{"compound": "Sb4SeTe5", "space_group": "Imm2", "system": "(100) surface, 4.3 Å film", "method": "WC", "remark": "doubtful: it includes the strain energy of another functional's geometry", "E_surf [J/m²]": 0.30}
{"compound": "Ta2Mo5 (10-11) surface", "space_group": "No. 166", "system": "thickness t = 7.6 Å", "method": "r2SCAN+SOC", "E_surf [J/m²]": 3.47}
{"compound": "ScVO3 (11-20) surface", "space_group": "No. 148", "system": "thickness t = 7.7 Å", "method": "PET-OMat-S (machine-learned potential)", "E_surf [J/m²]": 1.38}
{"compound": "Ga2AlB2P5 (010) surface", "space_group": "No. 8", "system": "thickness t = 3.5 Å", "method": "r2SCAN meta-GGA", "E_surf [J/m²]": 0.72}
{"compound": "Sc2Rh6B (111) surface", "space_group": "No. 225", "system": "thickness t = 9.1 Å", "method": "r2SCAN meta-GGA", "E_surf [J/m²]": 2.26}
{"compound": "Ni3Fe (110) surface", "space_group": "No. 123", "system": "thickness t = 7.0 Å", "method": "PET-OMat-S (machine-learned potential)", "E_surf [J/m²]": 2.43}
{"compound": "Pt2AuSn4 (0001) surface", "space_group": "No. 166", "system": "thickness t = 9.2 Å", "method": "BEEF-vdW", "remark": "doubtful: it includes the strain energy of another functional's geometry", "E_surf [J/m²]": 0.69}
{"compound": "K4AgCl5 (100) surface", "space_group": "No. 79", "system": "thickness t = 14.3 Å", "method": "PET-MAD-S 1.6 (machine-learned potential)", "E_surf [J/m²]": 0.20}